First-principles data

| crystal | method | remark | hopping rate per path along the step edge, at its foot, at 25 °C [s⁻¹] | hopping rate per path along the step edge, at its foot, at 100 °C [s⁻¹] | hopping rate per path along the step edge, at its foot, at 250 °C [s⁻¹] | hopping rate per path along the step edge, at its foot, at 400 °C [s⁻¹] |
|---|---|---|---|---|---|---|
| Ru monomer at a close-packed step on Ag(100) | transition-state theory on RPBE with r2SCAN+rVV10's prefactor | the same calculation in r2SCAN+rVV10 missed its lab check on barriers; the adatom is metastable, as it's lower once it enters or rearranges the surface | 160000 | 4.7e+06 | 2.3e+08 | 2e+09 |
| isolated Zn atom adsorbed at the B-type ledge of Rh(111) (triangular microfacet geometry) | transition-state theory on PBEsol | the same calculation in r2SCAN+rVV10 missed its lab check on barriers | 1.4e+06 | 2.4e+07 | 6.3e+08 | 3.8e+09 |
| single bismuth adatom at an A-type step, with its square microfacet, on Co(0001) | transition-state theory on RPBE | the same calculation in r2SCAN+rVV10 missed its lab check on barriers | 6.9e+07 | 5.1e+08 | 5.1e+09 | 1.8e+10 |
| isolated In atom adsorbed at the B-type ledge of Pt(111) (triangular microfacet geometry) | transition-state theory on RPBE with PBEsol's prefactor | the same calculation in r2SCAN+rVV10 missed its lab check on barriers | 1e+09 | 4.6e+09 | 2.4e+10 | 6.2e+10 |
| Mn monomer at a close-packed step on Al(100) | transition-state theory on PBEsol with r2SCAN+rVV10's prefactor | the same calculation in r2SCAN+rVV10 missed its lab check on barriers; the adatom is metastable, as it's lower once it enters or rearranges the surface | 110000 | 3.7e+06 | 1.9e+08 | 1.7e+09 |
| isolated Pt atom adsorbed at the B-type ledge of Pd(111) (triangular microfacet geometry) | transition-state theory on r2SCAN+rVV10 with PBEsol's prefactor | this method missed its lab check on barriers; the adatom is metastable, as it's lower once it enters or rearranges the surface; the slab's magnetism may be an artefact | 17 | 2800 | 960000 | 2.4e+07 |
| a single Zr adatom at a B step (with a triangular microfacet) of Cu(111) | transition-state theory on RPBE with r2SCAN+rVV10's prefactor | the same calculation in r2SCAN+rVV10 missed its lab check on barriers; the adatom is metastable, as it's lower once it enters or rearranges the surface | 1.9e+09 | 7.6e+09 | 3.7e+10 | 9e+10 |
| a single Nb adatom at a close-packed step of W(110) | transition-state theory on r2SCAN+rVV10 | this method missed its lab check on barriers; the slab's magnetism may be an artefact | 1.5 | 450 | 290000 | 1e+07 |
| a single Al adatom at an A step (with a square microfacet) of Os(0001) | transition-state theory on RPBE with r2SCAN+rVV10's prefactor | the same calculation in r2SCAN+rVV10 missed its lab check on barriers | 0.53 | 230 | 230000 | 1.1e+07 |